BiRhTe [#198] / r2SCANh / calculated smallest direct band-gap energy E_g,dir: 0.80 eV / calculated band gap in the presence of spin-orbit coupling: 0.45 eV / density ρ: 10.43 g/cc / formation energy ΔE_cp relative to the most competing phases: -88 meV per atom [observed: BiRhTe (pyrite type): density 10.61 g/cm³ (298 K, X-ray density)]